- HfSi2 (space group P6222), on the lattice of VSi2: DFT (r2SCAN) electronic density of states near the Fermi level (within about 0.2 eV) 0.294 states/eV per atom